DFT results

Crystal	Symmetry	System	Method	Result
Ta2Cr3Fe	R-3m	-	PBEsol+DMFT	largest lasting moment of a d shell in the paramagnet 0.656 μB; largest instantaneous moment of a d shell 1.965 μB; mass enhancement of the quasiparticles 1.376
W<sub>3</sub>MoS<sub>6</sub>Se<sub>2</sub>	No. 44	-	PBEsol+DMFT	largest lasting moment of a d shell in the paramagnet 0.046 μB; largest instantaneous moment of a d shell 1.723 μB
Ta3Mo2Fe	P4/mmm	(101) surface, 9.0 Å film	PBEsol+DMFT	largest lasting moment of a d shell in the paramagnet 0.582 μB; largest instantaneous moment of a d shell 1.888 μB; mass enhancement of the quasiparticles 1.301
Zn2CrAl3O8	R-3m	-	PBEsol+DMFT	largest lasting moment of a d shell in the paramagnet 2.944 μB; largest instantaneous moment of a d shell 3.078 μB